Simulation summary

Within PET-OMAD-S (machine-learned potential), Hf2ScN (space group P63/mmc) (-1.2% uniaxial strain along [11-20]) is found to have an E(ε) − E(0) of 1.488 meV per atom and a longitudinal stress in uniaxial tension (+) or compression (−) of -2.360 GPa.